Computed values

beta-Si₃N₄, Si_N center, charge +2, spin 1/2, on the N site with 3 Si at a mean 1.73 Å, about C1 symmetry, nucleus: N with 3 Si at 1.68 to 1.75 Å, 3.03 Å from the atom with the most spin by HSE06 -> a_iso(¹⁴N) 17.8 MHz, b(¹⁴N) in A∥ = a + 2b 5.14 MHz, e²Qq/h (¹⁴N) -1.70 MHz, EFG asymmetry (Vxx − Vyy)/Vzz 0.07, Voronoi spin population of the atom 0.093 electrons, l = 0 projected spin population in the atom's PAW sphere 0.007 electrons